DFT results

the Ti2BN(0 1 0) surface (Cmcm, no. 63) (slab: large) was studied in the study of adsorption in BEEF-vdW (on RPBE's structures), where its spread of the adsorption energy of H over BEEF-vdW's ensemble equals 0.09 eV.

Sr3PtHf2O9 (Cmcm, no. 63) was studied in r²SCAN, where its density equals 8.08 g/cm³, its energy above competing phases equals 106 meV/atom and its cohesive energy equals 6.21 eV/atom.

Within r²SCAN, Sc2Si2O7 (P43212, no. 96) is found to have an electronic permittivity by r2SCAN of 3.58.

Within r²SCAN, the Ba24Ir(BO3)8P7(10-13) surface (P3m1, no. 156) (remark: may be polar) is found to have a surface energy of 0.7 J/m2.

RbCdAs (P63/mmc, no. 194) was studied in r²SCAN, where its volume equals 32 Å³/atom.

La3AlTiS7 (P63) was studied in r²SCAN, where its formation energy equals -2.1 eV/atom.

ScWN (P4/nmm, no. 129) was studied in r²SCAN, where its formation energy equals -1.3 eV/atom.

the TiW4C5(10-13) surface (P-6m2, no. 187) was studied in r²SCAN, where its surface energy equals 3.6 J/m2.